entrance complex for the InCl$_{2}$ + GeH$_{3}$Cl abstraction channel of the gas-phase InCl$_{3}$ + GeH$_{3}$ reaction, 2S+1 = 2 by PBE0-D3(BJ)//ωB97X-D3(BJ) (remark: not checked against measurements) → enthalpy at 298 K with respect to the infinitely separated reactants -49.5 kJ mol⁻¹
the reactant complex of the gas-phase ligand exchange Ga(C2H5)3 + SiH3N(CH3)2 → Ga(N(CH3)2)(C2H5)2 + SiH3CH2CH3, singlet by PBE0-D3(BJ)//ωB97X-D3(BJ) (remark: not checked against measurements) → enthalpy at 298 K with respect to the infinitely separated reactants -62.2 kJ mol⁻¹
product complex of the gas-phase protolysis Ti(N(CH$_{3}$)$_{2}$)4 + HI → Ti(N(CH$_{3}$)$_{2}$)3I + HN(CH$_{3}$)$_{2}$, spin singlet by ωB97M-V//ωB97X-D3(BJ) (remark: not checked against measurements) → enthalpy at 298 K with respect to the infinitely separated reactants -134.2 kJ mol⁻¹
intermediate in the gas-phase ligand-exchange reaction Rh(CH$_{3}$)$_{3}$F$_{3}$ + Al(CH$_{3}$)$_{3}$ → Rh(CH$_{3}$)$_{4}$F$_{2}$ + Al(CH$_{3}$)$_{2}$F, doublet, whose only reacting bonds are the old Al-C and the new Al-F, off the path by r²SCAN-D4//ωB97X-D3(BJ) (remark: not checked against measurements; a species has a lower, rearranged form) → enthalpy at 298 K with respect to the infinitely separated reactants -233.9 kJ mol⁻¹